Calculated properties

[optB88-vdW//rev-vdW-DF2] H-transfer step from adsorbed CH3CH(CH2)OH to the W(110) surface, CH3CH(CH2)OH* → CH3C(CH2)OH* + H* (remark: not checked against measurements): reaction energy (each species adsorbed separately) = -0.56 eV
[HSE06-D3(BJ)//r²SCAN+rVV10] Si(110), with one H on each top Si atom, etch step (*Si)SiH3 + *Si-H → *Si-*Si + SiH4(g) (SiH4 leaving, with a neighbour's H; once the site has reacted with 2 H2), 1.25 nm² cell (remark: not checked against measurements; may include the relief of strain in an etched pit): reaction energy (to the adsorbed products, before desorption) = 0.11 eV